DFT results

At the r²SCAN level, BaCu2F8 (C2) (at 300 K) shows an a-axis κ<sub>ph</sub> within one 100 nm crystallite of 0.75 W m⁻¹ K⁻¹, an intragranular κ<sub>lat</sub> along the b axis (grain size 100 nm) of 0.60 W m⁻¹ K⁻¹ and a single-grain lattice thermal conductivity κ<sub>l</sub> (c axis, 100 nm grain) of 0.71 W m⁻¹ K⁻¹.

According to r²SCAN, Mg<sub>2</sub>SiO<sub>4</sub> (Cmc2<sub>1</sub>) (600 K) has an a-axis κ<sub>ph</sub> within one 100 nm crystallite of 7.2 W m⁻¹ K⁻¹, an intragranular κ<sub>lat</sub> along the b axis (grain size 100 nm) of 3.4 W m⁻¹ K⁻¹ and a single-grain lattice thermal conductivity κ<sub>l</sub> (c axis, 100 nm grain) of 4.0 W m⁻¹ K⁻¹.

At the r²SCAN level, BaGeSi<sub>3</sub>O<sub>9</sub> (P-6c2) (600 K) shows an a-axis κ<sub>ph</sub> within one 100 nm crystallite of 1.7 W m⁻¹ K⁻¹, an intragranular κ<sub>lat</sub> along the b axis (grain size 100 nm) of 1.7 W m⁻¹ K⁻¹ and a single-grain lattice thermal conductivity κ<sub>l</sub> (c axis, 100 nm grain) of 3.4 W m⁻¹ K⁻¹.

According to r2SCAN+rVV10, InMg<sub>2</sub>AgTe<sub>4</sub> (I-42m) (300 K) has an a-axis κ<sub>ph</sub> within one 100 nm crystallite of 1.5 W m⁻¹ K⁻¹, an intragranular κ<sub>lat</sub> along the b axis (grain size 100 nm) of 1.5 W m⁻¹ K⁻¹ and a single-grain lattice thermal conductivity κ<sub>l</sub> (c axis, 100 nm grain) of 1.3 W m⁻¹ K⁻¹.

According to r²SCAN, SnCrPtO<sub>6</sub> (P4<sub>2</sub>nm) (300 K) has an a-axis κ<sub>ph</sub> within one 100 nm crystallite of 12 W m⁻¹ K⁻¹, an intragranular κ<sub>lat</sub> along the b axis (grain size 100 nm) of 12 W m⁻¹ K⁻¹ and a single-grain lattice thermal conductivity κ<sub>l</sub> (c axis, 100 nm grain) of 11 W m⁻¹ K⁻¹.

At the r2SCAN+rVV10 level, K2LaCl5 (Pnma) (at 300 K) shows an a-axis κ<sub>ph</sub> within one 100 nm crystallite of 0.61 W m⁻¹ K⁻¹, an intragranular κ<sub>lat</sub> along the b axis (grain size 100 nm) of 0.83 W m⁻¹ K⁻¹ and a single-grain lattice thermal conductivity κ<sub>l</sub> (c axis, 100 nm grain) of 0.60 W m⁻¹ K⁻¹.

At the r²SCAN level, YCrOTe2 (C2/m) (at 300 K) (remark: metallic, and in good metals electrons carry most of the heat; the lattice part leaves out scattering by electrons, so may be too high) shows an a-axis κ<sub>ph</sub> within one 100 nm crystallite of 2.1 W m⁻¹ K⁻¹, an intragranular κ<sub>lat</sub> along the b axis (grain size 100 nm) of 4.0 W m⁻¹ K⁻¹ and a single-grain lattice thermal conductivity κ<sub>l</sub> (c axis, 100 nm grain) of 1.4 W m⁻¹ K⁻¹.

At the r²SCAN level, CaGeIrO<sub>6</sub> (P-31c) (300 K) shows an a-axis κ<sub>ph</sub> within one 100 nm crystallite of 7.7 W m⁻¹ K⁻¹, an intragranular κ<sub>lat</sub> along the b axis (grain size 100 nm) of 7.7 W m⁻¹ K⁻¹ and a single-grain lattice thermal conductivity κ<sub>l</sub> (c axis, 100 nm grain) of 2.7 W m⁻¹ K⁻¹.